First-principles data

- SiO2 (Pna21), (0 1 0)-oriented surface, 10.6-Å-thick slab: PBEsol electron affinity 4.30 eV; vs experimental value: SiO2 (amorphous): electron affinity = 0.9 eV (298 K)
- PdSbTe (P213), (001) surface, 6.6 Å film: optB86b-vdW electron affinity 4.80 eV